Calculated properties

With HSE06+D3, we obtain for ZrSnS2Se2 (C2/m) an a of 13.92 Å, a b lattice parameter of 3.714 Å, a cell parameter along the c axis of 6.553 Å, a ρ_calc of 4.731 g/cm^3, an average nearest-neighbor distance of 2.603 Å and a β angle of the conventional unit cell of 116.5 degrees.

Calculations on a Cu substitutional on Fe (Cu_Fe) (next to 6 Fe, 5 Mn and 3 Ni) in Mn3Fe3Ni intermetallic (R3m) (1/12 substitution) with DFT (PBEsol) (remark: doubtful) yield an a of 3.961 Å, a cell parameter along the c axis of 16.92 Å, an avg. dopant–NN distance (14 neighbors) of 2.599 Å and a ΔV_atom/V_atom of 0.440 %.